DFT results

Task: estimate the HSE06 result for SnHg3S4 (tin mercury sulfide) (I-42m) (remark: doubtful: it includes the strain energy of another functional's geometry).
Answer: ΔE_f -0.20 eV per atom

Q: What does SevenNet-l3i5 (machine-learned potential) give for Ti2N2O (Cmc2_1)?
A: The ΔE_f is -1.86 eV per atom.

Task: estimate the SCAN+rVV10 result for Mg3Y3PtSi2 (P-62m) (remark: doubtful: it includes the strain energy of another functional's geometry).
Answer: ΔE_f -0.90 eV per atom

Task: estimate the MACE-MPA-0 (machine-learned potential) result for TiW5PtAl (Pmm2).
Answer: ΔE_f -0.16 eV per atom

Q: What does PET-OMAD-S (machine-learned potential) give for TaMo3Se4S2Te2 (Cm) (remark: doubtful: it includes the strain energy of another functional's geometry)?
A: The ΔE_f is -0.69 eV per atom.

Q: What does TM give for RbK2Ag3C6 (rubidium potassium silver carbide) (C2/m)?
A: The ΔE_f is 0.44 eV per atom.

Task: estimate the SevenNet-l3i5 (machine-learned potential) result for distrontium stannate (P4_2/ncm).
Answer: ΔE_f -2.39 eV per atom

Q: What does PET-OMAD-S (machine-learned potential) give for KCuCl2 (potassium copper chloride) (R-3m)?
A: The ΔE_f is -1.16 eV per atom.

Q: What does LDA give for the Nb-V-Mn compound NbVMn2 (P4/mmm) (remark: doubtful: it includes the strain energy of another functional's geometry)?
A: The ΔE_f is -0.17 eV per atom.

Task: estimate the r2SCAN result for Hf2Ta4Si3Ge (Amm2).
Answer: ΔE_f -0.64 eV per atom

Task: estimate the PBEsol result for anti-NiAs-type rhodium monoboride.
Answer: ΔE_f -0.43 eV per atom

Task: estimate the MACE-MPA-0 (machine-learned potential) result for HfZr2Co4Si4 (hafnium zirconium cobalt silicide) (Imm2).
Answer: ΔE_f -0.83 eV per atom

Q: What does MACE-MPA-0 (machine-learned potential) give for GeSbTe3 (P2_1/m) (remark: doubtful: it includes the strain energy of another functional's geometry)?
A: The ΔE_f is -0.11 eV per atom.

Q: What does r2SCAN give for In2SnSiO6 (P31m)?
A: The ΔE_f is -1.91 eV per atom.

Q: What does HSE06 give for Cd2HgZn2S5 (cadmium mercury zinc sulfide) (Cm)?
A: The ΔE_f is -0.74 eV per atom.

Q: What does PET-OMAD-S (machine-learned potential) give for the Hf-Ti-Pt-In compound HfTiPt9In (I4/mmm)?
A: The ΔE_f is -0.81 eV per atom.

Q: What does r2SCAN+SOC give for the Hf-Ru compound Hf2Ru (P4/mmm) (remark: doubtful: it includes the strain energy of another functional's geometry)?
A: The ΔE_f is -0.54 eV per atom.

Task: estimate the HSE06 result for MoW5Ir4Ni2 (Cm) (remark: doubtful: it includes the strain energy of another functional's geometry).
Answer: ΔE_f 0.02 eV per atom

Q: What does MACE-MPA-0 (machine-learned potential) give for SrLa2SnO6 (strontium lanthanum tin oxide) (P2_1/c)?
A: The ΔE_f is -2.86 eV per atom.

Q: What does rev-vdW-DF2 give for a freestanding sheet of PdSeICl (P-1) (1-layer)?
A: The ΔE_f is -0.39 eV per atom.

Task: estimate the PBEsol result for CdHg6SeTe2S4 (Cm).
Answer: ΔE_f -0.22 eV per atom

Q: What does r2SCAN give for CdHg4Se2Te3 (R3m)?
A: The ΔE_f is -0.27 eV per atom.

Task: estimate the r2SCAN result for CsZn2BO3Cl2 (R32).
Answer: ΔE_f -2.06 eV per atom

Task: estimate the PET-OMAD-S+D3(BJ) (machine-learned potential) result for CdHg5Se6 (cadmium mercury selenide) (P31m).
Answer: ΔE_f -0.18 eV per atom

Q: What does r2SCAN give for YCuP (yttrium copper phosphide) (P-6m2)?
A: The ΔE_f is -1.16 eV per atom.

Q: What does r2SCAN give for BaSrIn2P2 (barium strontium indium phosphide) (Imma)?
A: The ΔE_f is -0.86 eV per atom.

Task: estimate the r2SCAN+rVV10 result for Al3Sc6InGa2N12 (P-1) (remark: doubtful: it includes the strain energy of another functional's geometry).
Answer: ΔE_f -1.49 eV per atom

Task: estimate the PBEsol result for the Ni-Cu-Ag-Zn compound NiCu4Ag2Zn (P4/mmm).
Answer: ΔE_f 0.05 eV per atom

Q: What does GAM give for the Ba-Y-Bi compound BaYBi (I4/mmm) (remark: doubtful: it includes the strain energy of another functional's geometry)?
A: The ΔE_f is -0.39 eV per atom.

Task: estimate the PBEsol result for CaIrInGa2Al (Pmma).
Answer: ΔE_f -0.50 eV per atom

Task: estimate the r2SCAN result for GaAl4N2P3 (I-4m2).
Answer: ΔE_f -0.77 eV per atom

Task: estimate the SevenNet-0+D3(BJ) (machine-learned potential) result for ScGe2TaO8 (I-4m2).
Answer: ΔE_f -2.42 eV per atom